First-principles data

According to HSE06 hybrid DFT, Mg on Zr's site next to Ta on Zr's site in monoclinic ZrO2 (P21/c) (charge 0, spin 1/2, about C1 symmetry, nucleus: O with 3 Zr at 2.03 to 2.18 Å, 2.92 Å from the atom with the most spin) (remark: this charge is never the stable one) has a spin-up minus spin-down p occupation in the atom's PAW sphere of 0.022 electrons.
At the HSE06 hybrid DFT level, a pair made of an Al monovacancy and an Y dopant on an Al site (VAl–YAl) in α-alumina (charge 0, spin 1/2, about C1 symmetry, nucleus: O with 3 Al at 1.77 to 1.83 Å, 2.7 Å from the atom with the most spin) (remark: a lower, rearranged state exists) shows a spin-up minus spin-down p occupation in the atom's PAW sphere of 0.020 electrons.
At the HSE06 hybrid DFT level, a Pd dopant on a Hf site (PdHf) in monoclinic hafnium oxide (P2₁/c) (charge -1, spin 1/2, about C1 symmetry, nucleus: O with 2 Hf at 1.99 to 2.06 Å and 1 Pd at 2.22 Å, 2.22 Å from the atom with the most spin) shows a spin-up minus spin-down p occupation in the atom's PAW sphere of 0.108 electrons.